CaHfZnSb3 in P21/m, No. 11, 121Sb Mössbauer spectrum
functional: r2SCAN+rVV10
mean isomer shift against InSb: 0.15 mm/s